HSE06 run on ordered MgP0.5As1.5 (space group #36) finished: calculated lowest direct bandgap = 1.543 eV, hole effective mass (harmonic mean over directions) = 0.248 m₀
r2SCAN+rVV10 run on CuFe3 (space group #25) finished: DOS near EF (about ±0.4 eV) = 0.728 states/eV per atom, spin polarisation in the vicinity of the Fermi level = -61.74 %, maximum local spin moment = 2.905 μ_B, atomic orbital magnetic moment (most magnetic element) = 0.040 μ_B, ΔE relative to the P63/mmc configuration = -5.413 meV per atom
r2SCAN run on In3As2Sb (space group #71), +3% biaxial strain in the (001) plane, other dimensions held finished: mean NN distance = 2.869 Å, shortest As nearest-neighbour distance = 2.814 Å, longest As bond length in the first coordination shell = 3.021 Å
PBEsol run on SnSrS3 (space group #63) finished: mean atomic volume = 22 Å^3/atom
PET-OMAD-S (machine-learned potential) run on Sn7S2Se2Te3 (space group #12), +1.5% uniaxial strain along [100] finished: elastic strain energy = 1.471 meV per atom, σ_uniaxial (tensile > 0) = 1.093 GPa
r2SCAN run on AlGa2As3 (space group #119), -1.2% biaxial strain in the (001) plane finished: elastic strain energy = 2.685 meV per atom, mean in-plane stress σ∥ (positive = tensile) = -1.538 GPa
HSE06 run on Al6Si5 (space group #167) finished: calculated band gap = 1.0 eV
PBEsol run on MoK2OCl5 (space group #107) (remark: doubtful) finished: conduction-band effective mass = 1.61 m₀
PET-MAD-S 1.6 (machine-learned potential) run on Zn6ZrY5 (space group #71) finished: formation energy per atom = -0.4 eV/atom
PBEsol run on Bi2AcLi3 (space group #164) finished: stiffness matrix element C44 = 27.68 GPa, Poisson's ratio from the Hill-averaged bulk and shear moduli = 0.217, aggregate compressional wave velocity VP = 3.172 km s⁻¹, transverse wave speed cT in a polycrystalline solid = 1.907 km s⁻¹, θD from the mean sound velocity = 214.7 K
PBEsol run on SiC (space group #156), +2% biaxial strain in the (11-20) plane finished: conduction-band effective mass = 0.35 m₀ [measured: unstrained SiC (alpha, wurtzite, P63mc): electron mass 0.6 m_e (300 K)]
optB88-vdW run on ordered HfSe0.5Te0.25S1.25 (space group #8) (remark: doubtful) finished: hole effective mass (harmonic mean over directions) = 0.309 m₀
optB88-vdW run on Al2Se3S2 (space group #8) finished: conduction-band effective mass = 0.61 m₀
WC run on HgPbSe2 (space group #156) finished: calculated lowest direct bandgap = 0.526 eV
PET-MAD-S 1.6 (machine-learned potential) run on Sn2BaTe3 (space group #164) finished: mean atomic volume = 36 Å^3/atom
LDA run on Mn2ZnGa (space group P4/mmm) finished: DOS near EF (about ±0.2 eV) = 0.576 states/eV per atom, mean magnitude of the group velocity on the Fermi surface = 3.533 10⁵ m/s, spin polarisation in the vicinity of the Fermi level = -24.62 %, maximum local spin moment = 2.425 μ_B